Compound & Space group & expt. & Theory & ΔE_f [eV per atom] \\
\hline
Mo2C & Pbcn & formation enthalpy = -52.3 kJ/mol (orthorhombic, 298 K) & HSE06 & -0.1 \\
ThSi2-type BaGe2 & - & - & revPBE+D3 & -0.6 \\
wurtzite MgTe & P63mc, No. 186 & formation enthalpy = -1.08 eV/atom (wurtzite (B4), 298 K) & OFR2 & -0.9 \\
monoclinic CuF2 & - & formation enthalpy = -538.9 kJ/mol (monoclinic, 298 K) & r²SCAN+D4 & -1.8 \\
Yb2Ni12P7 & P-6, No. 174 & - & BLYP & -0.6 \\
CdIn2S4 & Fd-3m & - & PBE & -0.6 \\
delafossite LaCuO2 & - & - & vdW-DF2 & -2.7 \\
rhombohedral CsGeBr3 & - & - & optB88-vdW & -1.2 \\